Computed values

Al3Sc (Pm-3m), Ge on Sc's site at the antiphase boundary on (111), with a shift of 1/2[1-10], relative to its site in the bulk by r2SCAN (VASP) (remark: not checked against measurements; the reference site may not be converged) -> relative energy of the site adjacent to 11 Al and 1 Sc atoms at a distance of 1.2 Å from the middle of the fault -1.060 eV, segregation energy at a site with 12 aluminum neighbours, 3.5 Å from the fault centre -0.348 eV, segregation energy at a site with 12 aluminum neighbours, 5.9 Å from the fault centre -0.070 eV, segregation energy at a site with 12 aluminum neighbours, 8.3 Å from the fault centre -0.092 eV